First-principles data

| formula | method | remark | result | lab value |
|---|---|---|---|---|
| Ti3Au on amorphous HfSiO4 | DFT (r2SCAN) | a learned potential made the glass | work function of the parted electrode 3.610 eV; unrelaxed work of separation 2.332 J/m² | - |
| BaSi on 4H-SiC(000-1) | DFT (r2SCAN) | - | interface energy 1.72 J/m² | - |
| interface between crystalline Zr$_{3}$TiN$_{4}$ and a-HfO$_{2}$ | r2SCAN with HSE06 band edges | a learned potential made the glass; doubtful | hole barrier 4.399 eV | - |
| Sr$_{0.5}$Pb$_{0.5}$TiO$_{3}$/NaNbO$_{3}$ heterojunction (substrate: SrTiO$_{3}$(001)) | a dielectric-dependent hybrid + spin-orbit coupling | this method failed a lab check: barrier for electrons | electron barrier from the first layer into the second -0.267 eV | - |
| cubic TiW(100) [bcc (100)]/TiO$_{2}$(100) [P4$_{2}$/mnm] stack | r2SCAN+rVV10 | - | shortest distance across 1.88 Å; interface dipole -1.66 eV | - |
| Pnma Ru4Si3(001) on R-3m B6As(01-12) | r2SCAN+rVV10 | - | shortest distance across 1.95 Å; interface dipole 0.02 eV | - |
| HfC/Ge(100) Schottky contact | DFT (r2SCAN) | - | interface energy 1.11 J/m² | - |
| tetragonal Sr$_{3}$Ti$_{2}$O$_{7}$(001)/monoclinic Sc$_{2}$Si$_{2}$O$_{7}$(110) stack | r2SCAN+rVV10 | - | work of separation 1.03 J/m²; shortest distance across 1.96 Å; interface dipole -3.02 eV | - |
| VPd$_{2}$/In$_{2}$AsP(110) Schottky contact | r2SCAN with HSE06 band edges | this method failed its lab check | electron barrier -0.04 eV; hole barrier 0.79 eV | - |
| Pa-3 MgSe2(110) on P3m1 CuScS2(11-20) | r2SCAN+rVV10 | - | work of separation 1.00 J/m²; shortest distance across 2.48 Å; interface dipole 0.09 eV | - |
| film of orthorhombic Fe$_{3}$C(010) on tetragonal GeO$_{2}$(101) | r2SCAN+rVV10 with HSE06 band edges | this method failed a lab check: a barrier's change between two metals on one substrate | electron barrier 0.48 eV; hole barrier 3.27 eV | - |
| cubic CuCl(110)/monoclinic Y$_{2}$SiO$_{5}$(20$\bar{1}$) stack | r2SCAN+rVV10 | - | work of separation 0.75 J/m²; shortest distance across 1.84 Å; interface dipole 0.86 eV | - |
| Ta$_{2}$Se/1L-ZrSe$_{2}$ | r2SCAN+rVV10 with HSE06 band edges | this method failed a lab check: a barrier's change between two contacts, against spectra | electron barrier 0.205 eV; hole barrier 0.837 eV | - |
| Pm-3m MgAg(110) on R3c BaB2O4(11-20) | r2SCAN+rVV10 | this method failed a lab check: work of separation | work of separation 0.70 J/m² | - |
| Fm-3m Ni(100) on F-43m GaAs(100) | r2SCAN+rVV10 with HSE06 band edges | this method failed a lab check: a barrier's change between two metals on one substrate | electron barrier 1.10 eV; hole barrier 0.20 eV | Ni on GaAs: Schottky barrier for electrons = 0.88 eV (Pt/Ni bilayer contact, unreacted, up to 200 C), Schottky barrier for holes = 0.62 eV (single crystal, (100) face, p-type, I-V) |
| IrSi/GaN(0001) Schottky contact | r2SCAN with HSE06 band edges | this method failed its lab check | electron barrier 2.00 eV; hole barrier 1.15 eV | - |
| R-3m CuCrO2(1-102) on Fd-3m Si(100) | r2SCAN+rVV10 | - | shortest distance across 1.68 Å; interface dipole -0.93 eV | - |
| interface between crystalline Nb$_{3}$ZrN$_{4}$ and a-HfO$_{2}$, with 2 interfacial O atoms per nm² | DFT (r2SCAN) | a learned potential made the glass | work function of the parted electrode 4.906 eV; unrelaxed work of separation 4.002 J/m² | - |
| α-CaF$_{2}$(111)/fcc Cu(111) stack | r2SCAN+rVV10 | this method missed its lab check | static permittivity of the film's bulk crystal along the normal 7.05; electronic permittivity of the film's bulk crystal along the normal 2.20 | - |
| film of cubic NiAl(111) on orthorhombic AgCuS(100) | r2SCAN+rVV10 with HSE06 band edges | this method failed a lab check: a barrier's change between two metals on one substrate | electron barrier 0.61 eV; hole barrier 0.52 eV | - |
| cubic CdTe(100) on a tetragonal InGaSb$_{2}$(001) [zincblende (100)] substrate, lattice match 4 | r2SCAN+rVV10 | not checked against measurements | valence offset (film less substrate) -0.57 eV; conduction offset (film less substrate) 0.50 eV | - |
| hexagonal InN(0001)A/hexagonal CdS(10$\bar{1}$0) stack | r2SCAN+rVV10 | - | work of separation 1.21 J/m²; shortest distance across 2.19 Å | - |
| cubic LiBr(100)/cubic C(100) stack | r2SCAN+rVV10 | - | shortest distance across 2.16 Å | - |
| orthorhombic InGaN$_{2}$(010) [wurtzite (10-10)]/orthorhombic Si$_{2}$N$_{2}$O(110) stack | r2SCAN+rVV10 | - | work of separation 2.09 J/m²; shortest distance across 1.80 Å; interface dipole -0.72 eV | - |
| PtSi/InP(110) Schottky contact | r2SCAN with HSE06 band edges | this method failed a lab check: a barrier's change between two contacts on one III–V crystal; this method failed a lab check: a barrier's change between two nitrides or other such compounds on Si or Ge | electron barrier 0.35 eV; hole barrier 0.99 eV | - |
| interface between crystalline IrRe and a-ZrO$_{2}$, with 7 interfacial O atoms per nm² | DFT (r2SCAN) | a learned potential made the glass; this method failed its lab check | effective work function 5.487 eV | - |
| Pm-3m TiRe(110) on I-42d AgInSe2(110) | r2SCAN+rVV10 | this method failed a lab check: work of separation | work of separation 2.28 J/m² | - |
| Pnma IrSi(010) on I-42d ZnGeAs2(101) | r2SCAN+rVV10 | - | shortest distance across 2.39 Å; interface dipole 0.38 eV | - |
| hexagonal Hf(0001)/cubic perovskite SrMnO$_{3}$(111) stack | r2SCAN+rVV10 | - | shortest distance across 1.89 Å; interface dipole 1.03 eV | - |
| Re on GaP(001) | r2SCAN with HSE06 band edges | this method failed a lab check: a barrier's change between two contacts on one III–V crystal; this method failed a lab check: a barrier's change between two nitrides or other such compounds on Si or Ge | electron barrier 1.12 eV; hole barrier 1.11 eV | - |
| Co$_{2}$Si/Si(111) Schottky contact, with Cl segregated at the interface | r2SCAN with HSE06 band edges | this method failed its lab check | electron barrier 0.65 eV; hole barrier 0.47 eV | - |
| ZrGe/Si(110) Schottky contact | r2SCAN with HSE06 band edges | - | electron barrier 0.45 eV; hole barrier 0.67 eV | - |